Calculated properties

r2SCAN meta-GGA run on dangling bond of Si3≡Si• type near the Si(001)/HfO2 interface, 0.6 Å into the Si from interface 1, the upper (001) face of Si against HfO2, total charge 0, reaction: Si• + H2 → Si-H + H (remark: one path at one site in one model; the released atom ends up bonded, not free; only H's modes are counted; the same calculation in HSE06 missed its lab check) finished: zero-point correction to the forward barrier (with hydrogen) = -0.147 eV, zero-point correction to the forward barrier (with deuterium) = -0.104 eV, zero-point correction to the reverse barrier (with hydrogen) = -0.131 eV, zero-point correction to the reverse barrier (with deuterium) = -0.093 eV, zero-point correction to the reaction energy (with hydrogen) = -0.016 eV, zero-point correction to the reaction energy (with deuterium) = -0.011 eV
r2SCAN meta-GGA run on a regular Si-N bond near the interface of nitrided SiO2 on the polar faces of 4H-SiC, 0.3 Å into the amorphous SiO2 from interface 1, the Si face, (0001), of 4H-SiC against nitrided SiO2, total charge 0, reaction: Si-N + H2 → Si-H + H-N (remark: one path at one site in one model; more than one step, with one saddle converged; only H's modes are counted, with one too many at the saddle; not checked against measurements) finished: zero-point correction to the forward barrier (with hydrogen) = 0.111 eV, zero-point correction to the forward barrier (with deuterium) = 0.078 eV, zero-point correction to the reverse barrier (with hydrogen) = -0.031 eV, zero-point correction to the reverse barrier (with deuterium) = -0.022 eV, zero-point correction to the reaction energy (with hydrogen) = 0.142 eV, zero-point correction to the reaction energy (with deuterium) = 0.100 eV
r2SCAN meta-GGA run on V_O defect in the interface region of a-Al2O3 on a-InGaZnO4, 1.5 Å into the amorphous InGaZnO4 from interface 1, total charge +2, reaction: H in the O vacancy + H on a nearby anion → the vacancy + H2 (remark: one path at one site in one model; the products have a lower arrangement; only H's modes are counted; not checked against measurements) finished: zero-point correction to the forward barrier (with hydrogen) = -0.094 eV, zero-point correction to the forward barrier (with deuterium) = -0.066 eV, zero-point correction to the reverse barrier (with hydrogen) = 0.008 eV, zero-point correction to the reverse barrier (with deuterium) = 0.006 eV, zero-point correction to the reaction energy (with hydrogen) = -0.102 eV, zero-point correction to the reaction energy (with deuterium) = -0.072 eV
r2SCAN meta-GGA run on O vacancy close to the Si(001)/Al2O3 interface, 0.2 Å into the amorphous Al2O3 from interface 1, the upper (001) face of Si against Al2O3, total charge +2, reaction: H in the O vacancy + H on a nearby anion → the vacancy + H2 (remark: one path at one site in one model; may include a change elsewhere in the stack; only H's modes are counted; not checked against measurements) finished: zero-point correction to the forward barrier (with hydrogen) = -0.165 eV, zero-point correction to the forward barrier (with deuterium) = -0.117 eV, zero-point correction to the reverse barrier (with hydrogen) = -0.043 eV, zero-point correction to the reverse barrier (with deuterium) = -0.030 eV, zero-point correction to the reaction energy (with hydrogen) = -0.122 eV, zero-point correction to the reaction energy (with deuterium) = -0.086 eV
r2SCAN meta-GGA run on a Ga dangling bond (backed by three N) near the interface of SiO2 on the polar faces of GaN, 0.7 Å into the GaN from interface 1, the Ga face, (0001), of GaN against SiO2, total charge 0, reaction: Ga• + H2O → Ga-OH + H (remark: one path at one site in one model; the released atom ends up bonded, not free; the end is hardly a minimum; more than one step, with one saddle converged; the end differs between HSE06 and r2SCAN; only H's modes are counted, with one too many at the saddle; not checked against measurements) finished: zero-point correction to the forward barrier (with hydrogen) = -0.177 eV, zero-point correction to the forward barrier (with deuterium) = -0.125 eV, zero-point correction to the reverse barrier (with hydrogen) = -0.004 eV, zero-point correction to the reverse barrier (with deuterium) = -0.003 eV, zero-point correction to the reaction energy (with hydrogen) = -0.173 eV, zero-point correction to the reaction energy (with deuterium) = -0.122 eV
r2SCAN meta-GGA run on near-interface As dangling-bond trap with Al, Ga and In back bonds (one of each) for Al2O3 on As-terminated In0.5Ga0.5As(001), 1.0 Å into the In0.5Ga0.5As from interface 2, the lower As-terminated (001) face of In0.5Ga0.5As against Al2O3, total charge 0, reaction: As-H → bare As + H in a nearby bond (remark: one path at one site in one model; the bonds that change differ from those named; the products have a lower arrangement; only H's modes are counted; not checked against measurements) finished: zero-point correction to the forward barrier (with hydrogen) = -0.122 eV, zero-point correction to the forward barrier (with deuterium) = -0.087 eV, zero-point correction to the reverse barrier (with hydrogen) = -0.108 eV, zero-point correction to the reverse barrier (with deuterium) = -0.076 eV, zero-point correction to the reaction energy (with hydrogen) = -0.014 eV, zero-point correction to the reaction energy (with deuterium) = -0.010 eV
r2SCAN meta-GGA run on O vacancy near the a-Al2O3/c-In2O3(001) (bixbyite) interface, 0.1 Å into the bixbyite In2O3 from interface 2, total charge +1, reaction: H in the O vacancy → the vacancy + H on a nearby anion (remark: one path at one site in one model; may include a change elsewhere in the stack; only H's modes are counted; not checked against measurements) finished: zero-point correction to the forward barrier (with hydrogen) = -0.057 eV, zero-point correction to the forward barrier (with deuterium) = -0.040 eV, zero-point correction to the reverse barrier (with hydrogen) = -0.203 eV, zero-point correction to the reverse barrier (with deuterium) = -0.144 eV, zero-point correction to the reaction energy (with hydrogen) = 0.146 eV, zero-point correction to the reaction energy (with deuterium) = 0.104 eV
r²SCAN+rVV10 run on O dangling bond backed by one Hf near the amorphous HfO2/monolayer WS2 interface, 1.4 Å into the amorphous HfO2 from interface 1, total charge 0, reaction: O-H + H′2 → O-H′ + HH′ (remark: one path at one site in one model; more than one step, with one saddle converged; only H's modes are counted, with one too many at the saddle; not checked against measurements) finished: zero-point correction to the forward barrier (with hydrogen) = 0.030 eV, zero-point correction to the forward barrier (with deuterium) = 0.021 eV, zero-point correction to the reverse barrier (with hydrogen) = 0.036 eV, zero-point correction to the reverse barrier (with deuterium) = 0.026 eV, zero-point correction to the reaction energy (with hydrogen) = -0.006 eV, zero-point correction to the reaction energy (with deuterium) = -0.004 eV
r2SCAN meta-GGA run on an O vacancy near the interface of amorphous SiO2 on amorphous InGaZnO4, 2.2 Å into the amorphous InGaZnO4 from interface 1, total charge 0, reaction: the O vacancy + H2 → 2 H on its cations (remark: one path at one site in one model; may include a change elsewhere in the stack; only H's modes are counted; not checked against measurements) finished: zero-point correction to the forward barrier (with hydrogen) = -0.082 eV, zero-point correction to the forward barrier (with deuterium) = -0.058 eV, zero-point correction to the reverse barrier (with hydrogen) = -0.057 eV, zero-point correction to the reverse barrier (with deuterium) = -0.040 eV, zero-point correction to the reaction energy (with hydrogen) = -0.025 eV, zero-point correction to the reaction energy (with deuterium) = -0.018 eV
r2SCAN meta-GGA run on non-defect O atom near the interface of a-InGaZn4O7 with an a-HfO2 overlayer, 4.0 Å into the amorphous InGaZn4O7 from interface 2, total charge +1, reaction: O-H → H on another O, sought towards the channel's middle (remark: one path at one site in one model; only H's modes are counted; not checked against measurements) finished: zero-point correction to the forward barrier (with hydrogen) = -0.144 eV, zero-point correction to the forward barrier (with deuterium) = -0.102 eV, zero-point correction to the reverse barrier (with hydrogen) = -0.139 eV, zero-point correction to the reverse barrier (with deuterium) = -0.098 eV, zero-point correction to the reaction energy (with hydrogen) = -0.005 eV, zero-point correction to the reaction energy (with deuterium) = -0.003 eV
r2SCAN meta-GGA run on an N dangling bond (backed by two Si) near the interface of Si2N2O on Si(001), 3.2 Å into the amorphous Si2N2O from interface 2, total charge 0, reaction: N• + H2 → N-H + H (remark: one path at one site in one model; the released atom ends up bonded, not free; more than one step, with one saddle converged; the reactants have a lower arrangement; only H's modes are counted; not checked against measurements) finished: zero-point correction to the forward barrier (with hydrogen) = -0.012 eV, zero-point correction to the forward barrier (with deuterium) = -0.009 eV, zero-point correction to the reverse barrier (with hydrogen) = -0.228 eV, zero-point correction to the reverse barrier (with deuterium) = -0.161 eV, zero-point correction to the reaction energy (with hydrogen) = 0.215 eV, zero-point correction to the reaction energy (with deuterium) = 0.152 eV
r2SCAN meta-GGA run on O vacancy close to the Si(001)/Si4O5N2 interface, 0.3 Å into the amorphous Si4O5N2 from interface 1, total charge 0, reaction: Si-Si + HCl → Si-Cl + H-Si (remark: one path at one site in one model; only H's modes are counted; not checked against measurements) finished: zero-point correction to the forward barrier (with hydrogen) = -0.088 eV, zero-point correction to the forward barrier (with deuterium) = -0.062 eV, zero-point correction to the reverse barrier (with hydrogen) = -0.106 eV, zero-point correction to the reverse barrier (with deuterium) = -0.075 eV, zero-point correction to the reaction energy (with hydrogen) = 0.018 eV, zero-point correction to the reaction energy (with deuterium) = 0.013 eV